{"compound": "VWFe", "space_group": "P4/nmm, No. 129", "method": "DFT-r2SCAN", "m(V) [μ_B]": -0.98, "m(W) [μ_B]": 0.16, "m(Fe) [μ_B]": 2.69}
{"compound": "LiGdUF8", "space_group": "I-4", "method": "r²SCAN+U", "m(Gd) [μ_B]": 6.85, "m(U) [μ_B]": -1.69}